[rSCAN] LiCaHSnO4 [P21] (remark: doubtful): hole mass (harmonic mean over directions) = 2.232 m_e
[r2SCAN] Al₂ScYN₄ [C2/m]: hole mass (harmonic mean over directions) = 0.476 m_e
[PBEsol] Sc2InGa3N6 [Pm], +1% biaxial strain in the (001) plane (remark: doubtful: the gap is so narrow that the bands may be inverted): hole mass (harmonic mean over directions) = 0.544 m_e
[r2SCAN+D3(BJ)] W₄S₃Se₅ [P3m1]: hole mass (harmonic mean over directions) = 0.794 m_e
[r2SCAN] SnSiO₄ [C2] (remark: doubtful): hole mass (harmonic mean over directions) = 6.668 m_e
[PBE] TiHfSn₂O₆ [Fm3̄m]: hole mass (harmonic mean over directions) = 0.371 m_e
[r2SCAN] GeSiO₄ [P2₁], at 8 GPa (remark: doubtful): hole mass (harmonic mean over directions) = 3.571 m_e
[PBE] Ga₃P₂As [Cc], -3% biaxial strain parallel to (001): hole mass (harmonic mean over directions) = 0.173 m_e, energy relative to the unstrained cell = 22.52 meV/atom, mean in-plane stress, positive in tension = -5.683 GPa
[GLLB-SC] Mo₄S₄SeTe₃ [Cm], +0.8% biaxial strain parallel to (100) (remark: doubtful: the gap is so narrow that the bands may be inverted): hole mass (harmonic mean over directions) = 2.001 m_e
[revTPSS] SnGeSe2, sheet, +1% biaxial strain in its plane: hole mass (harmonic mean over directions) = 0.165 m_e
[PBEsol+D3] Sn₃GeSi₂N₈ [Pm], uniaxially strained by -2% along [001] (remark: doubtful): hole mass (harmonic mean over directions) = 4.629 m_e
[PBE] fluorite CdF₂: hole mass (harmonic mean over directions) = 2.744 m_e
[PBEsol+D3(BJ)] AlGa₂As₃ [P3m1]: hole mass (harmonic mean over directions) = 0.139 m_e
[PBE] CoVSi [F4̄3m], -2% biaxial strain parallel to (001): hole mass (harmonic mean over directions) = 0.660 m_e, energy relative to the unstrained cell = 11.93 meV/atom, mean in-plane stress, positive in tension = -7.322 GPa
[rVV10] Pb₄SOSeTe [Pm] (remark: doubtful): hole mass (harmonic mean over directions) = 0.275 m_e
[MS2] ZrAlLuO₅ [Amm2], at 6 GPa: hole mass (harmonic mean over directions) = 1.917 m_e
[LDA] AlGaB₂N₄ [Cm], -3% biaxial strain parallel to (100): hole mass (harmonic mean over directions) = 0.757 m_e
[LDA] Al₃In₃PAs₅ [P3m1]: hole mass (harmonic mean over directions) = 0.131 m_e, shear modulus (Hill average) = 34.20 GPa, Young's modulus (Hill average) = 88.00 GPa, elastic constant C11 = 120.5 GPa, elastic constant C12 = 45.59 GPa
[PBEsol] CuAlTi2O6 [R3] (remark: doubtful): hole mass (harmonic mean over directions) = 4.170 m_e
[PBE] ZnMg₃S₂Se₂ [I4/mmm], +2.25% axial strain along [100] at fixed cross-section (remark: doubtful: the gap is so narrow that the bands may be inverted): hole mass (harmonic mean over directions) = 0.430 m_e
[RPBE] TiZrCa₂O₆ [P4mm] (remark: doubtful): hole mass (harmonic mean over directions) = 1.645 m_e
[revTPSS] Cu2InGaO4 [P2/m] (remark: doubtful): hole mass (harmonic mean over directions) = 1.097 m_e
[GFN1-xTB (tight binding)] SnSi7C8 [Cm], -3% uniaxial strain along [001]: hole mass (harmonic mean over directions) = 1.262 m_e
[PBE] SnZr₂SrBa₂O₉ [P3m1], -2% biaxial strain parallel to (0001): hole mass (harmonic mean over directions) = 1.193 m_e, mean in-plane stress, positive in tension = -6.014 GPa